Experimentally, unstrained SiO2 (amorphous) has a band gap of 8.8 eV (photoconductivity threshold taken as the gap). Within HSE06@PBE, SiO2 in Pccn (+1% biaxial strain in the (100) plane) is found to have a calculated band gap Eg of 7.50 eV. Mg2AsF in R-3m (at 10 GPa) was studied in HSE06 hybrid DFT, where its calculated band gap Eg equals 1.78 eV. GaCd2AgO4 in P2/m, monoclinic was studied in PBE+D2, where its calculated band gap Eg equals 0.00 eV. AlBiO3 in P6_3/mmc, hexagonal (cell parameters taken from YAlO3) was studied in r2SCAN meta-GGA, where its calculated band gap Eg equals 1.74 eV. Within revTPSS, TiNbTaN3 in P-6m2, hexagonal (uniaxial ε_[11-20] = +2%, ε⊥ = 0) is found to have a calculated band gap Eg of 0.00 eV. PbAu4SiSb4 in Amm2, orthorhombic was studied in DFT (PBE), where its calculated band gap Eg equals 0.00 eV. As measured, Y2O3 (Ia-3) has a band gap of 5.6 eV (approximate value). bixbyite yttrium oxide was studied in DFT (PBE) (remark: doubtful: the k-points may have missed a band edge, or a crossing of bands), where its calculated band gap Eg equals 4.15 eV. Ta2KRbO6 in Amm2, orthorhombic was studied in HSE06@PBE, where its calculated band gap Eg equals 3.90 eV. InAg2 in Cm, monoclinic (-1.2% isotropic strain within the (001) plane) was studied in DFT-LDA, where its calculated band gap Eg equals 0.00 eV. Within GW (G0W0 from PBE), SnSrBr4 in P4/nmm, tetragonal is found to have a calculated band gap Eg of 3.75 eV. TiAl2BaO6 in P4/mmm, tetragonal was studied in DFT (PBE), where its calculated band gap Eg equals 0.41 eV. When ZnS (phase not stated) is measured, the band gap is 3.6 eV (300 K). Within DFT (PBE), 18R-zinc sulfide is found to have a calculated band gap Eg of 2.03 eV. Cu2AgPt in R-3m, rhombohedral (cell parameters taken from NiAgCu2) was studied in DFT (PBE), where its calculated band gap Eg equals 0.00 eV. LuAlO3 in P63/mmc was studied in HSE06@PBE, where its calculated band gap Eg equals 5.47 eV. Within RPBE, Ni2PtIrSi4 in Pm, monoclinic is found to have a calculated band gap Eg of 0.00 eV. Within DFT-LDA, cubic perovskite CsCdF3 in Pm-3m (+2% biaxial strain in the (111) plane) is found to have a calculated band gap Eg of 3.22 eV.